Compound	Case	Functional	Remark	Result
AlN	Mg_Al–V_Al center, most stable geometry for each charge state	DD-r2SCAN	the spin is unsure; not checked against measurements	lowest principal elastic dipole moment at charge 0 (positive sign: defect expands the lattice) 12.0 eV; P2 (q = 0), elastic dipole tensor eigenvalue with P1 ≤ P2 ≤ P3 (positive for expansion) 16.0 eV; maximum eigenvalue of the elastic dipole tensor Pij for q = 0 (positive = expansive) 16.0 eV
α-cristobalite SiO2(101) slab with single (Q3) silanols at a coverage of 4.9 nm⁻²	N atom (in Cl3H3MoN2; bonded to H, N and Mo) of the adsorbed product of the step O-MoCl4* + N2H4 → O-MoCl3(NHNH2)* + HCl (earlier: MoCl5 binds at O-H and loses Cl as HCl), areal coverage of 0.61 per square nanometer	PBEsol ΔSCF on r2SCAN+rVV10 geometries	not checked against measurements; the product may have lower forms	N 1s core-level shift with respect to N bound to 2 H and another N in gaseous N2H4 -0.23 eV
acid-mediated hydrolysis of the silicon–fluorine bond by aqueous H3O⁺ on a halogen-etched silicon surface modeled as a Si(SiH3)3–F cluster	1 further explicit water, etchant at 1 mol/L, direct path with no adduct	ωB97M-V/C-PCM//B3LYP-D4	this method missed its lab check; with so few waters the separated reactants lie too high, so the etchant seems too reactive	reactant-complex free energy at 25 °C, referenced to the free reactants 37.7 kJ mol⁻¹; product-complex free energy at 25 °C, referenced to the free reactants 83.9 kJ mol⁻¹
gas-phase ion-pair formation e⁻ + SiH3(SMe) → SiH3⁺ + SMe⁻ + e⁻	-	PBE0-D3(BJ)//ωB97X-D3(BJ)	not checked against measurements	thermochemical reaction threshold ΔE(0 K) 10.00 eV